We ran r²SCAN on Os_Rh at the unstable stacking fault along the 1/6[11-2] slip path on (111) in Rh (Fm-3m, #225) and found that its QTAIM charge of Os in the site adjacent to the fault plane is 0.18 e, its d_min(Os–X) at the site nearest the fault plane, X = any neighboring atom is 2.617 Å, its Bader charge of Os far from the fault is 0.18 e, its shortest bond length of Os in the bulk-like region away from the fault is 2.668 Å and its relaxation volume far from the fault is 0.2 Å3.